DFT results

Within PBEsol+D3(BJ)-ATM, Mg<sub>2</sub>CaSb<sub>2</sub> in P-3m1 is found to have a Debye temperature derived from elastic moduli of 297.6 K.